Simulation summary

Calculations on As4CdSi2Zn in I-4 with PBEsol yield a formation enthalpy of -0.1 eV per atom.
Calculations on Al2Ga2NSb3 in C2 with MACE-MPA-0 (machine-learned potential) yield a formation enthalpy of -0.2 eV per atom.
With SOGGA11, we obtain for AuCuS in Cmcm a formation enthalpy of 0.0 eV per atom.
With PET-OMat-S (machine-learned potential), we obtain for AlBa6BiSb in P-6 a formation enthalpy of -0.6 eV per atom.
With HSE06, we obtain for Be3Cd4S6Se in R3m a formation enthalpy of -0.7 eV per atom.
With r2SCAN, we obtain for AsV in I41md a formation enthalpy of -0.5 eV per atom.
With OFR2, we obtain for Cu3Ga2Sb in P4/mmm a formation enthalpy of 0.2 eV per atom.
With r2SCAN-L, we obtain for Pt3S4Se6V2 in P3m1 (remark: doubtful: it includes the strain energy of another functional's geometry) a formation enthalpy of -0.6 eV per atom.
Calculations on AgRhSnZr in F-43m with RPA@r2SCAN yield a formation enthalpy of -0.5 eV per atom.
With r2SCAN+SOC, we obtain for Ir2MgSn2 in P-3m1 (remark: doubtful: it includes the strain energy of another functional's geometry) a formation enthalpy of -0.4 eV per atom.
Calculations on K4Ca4AsP3 in P-1 with PBEsol+D3 (remark: doubtful: it includes the strain energy of another functional's geometry) yield a formation enthalpy of -0.9 eV per atom.
Calculations on Al2In2PSb3 in P4mm with PBEsol yield a formation enthalpy of 0.0 eV per atom.
Calculations on Nb2Se5 in Pmma with LDA (remark: doubtful: it includes the strain energy of another functional's geometry) yield a formation enthalpy of -0.4 eV per atom.
With OFR2, we obtain for AuGeSb in F-43m a formation enthalpy of 0.1 eV per atom.
With PBEsol, we obtain for N4TiVZr in Cmc21 a formation enthalpy of -1.5 eV per atom.
Calculations on Cr6Ti7 in R-3m with r2SCAN yield a formation enthalpy of 0.2 eV per atom.
With RPA@r2SCAN, we obtain for BeCdO2 in I-42d a formation enthalpy of -2.1 eV per atom.
With r2SCAN, we obtain for Cd2GeP4Si in I-4 a formation enthalpy of -0.2 eV per atom.
Calculations on O4SZn2 in P2/c with r2SCAN (remark: doubtful: it includes the strain energy of another functional's geometry) yield a formation enthalpy of -1.3 eV per atom.
With PET-OMAD-S (machine-learned potential), we obtain for Hg2Te3Zn in P-3m1 a formation enthalpy of -0.1 eV per atom.
Calculations on LaBi2 in Pnma with SG4 (remark: doubtful: it includes the strain energy of another functional's geometry) yield a formation enthalpy of -0.8 eV per atom.
With LDA, we obtain for Cs3RbSe2 in Ibam (remark: doubtful: it includes the strain energy of another functional's geometry) a formation enthalpy of -1.1 eV per atom.
Calculations on L10 martensite FeGaNi2 with r2SCAN (remark: doubtful: it relaxed to a cell whose proportions differ from the given one's by over 8%) yield a formation enthalpy of -0.2 eV per atom.
Calculations on Pt4Se8Te2V in P3m1 with r2SCAN+D3(BJ) yield a formation enthalpy of -0.5 eV per atom.
Calculations on Nb2W4C3N3 in P3m1 with r2SCAN yield a formation enthalpy of -0.5 eV per atom.
With r2SCAN, we obtain for BAl3As2P2 in Pm a formation enthalpy of -0.4 eV per atom.
With r2SCAN+rVV10, we obtain for Zr2TiSn2Se10 in P3m1 a formation enthalpy of -1.1 eV per atom.
With rVV10, we obtain for Al2NbPtW4 in Pm a formation enthalpy of -0.1 eV per atom.
Calculations on Li2MgCl2Br2 in Cmmm with PBEsol yield a formation enthalpy of -1.8 eV per atom.
With PBEsol, we obtain for MgSe5Sr4 in I4/mmm a formation enthalpy of -1.8 eV per atom.
With BEEF-vdW, we obtain for AgCu7 in Fm-3m a formation enthalpy of 0.1 eV per atom.
With HSE06, we obtain for Cd2CuGaTe4 in I-42m a formation enthalpy of -0.5 eV per atom.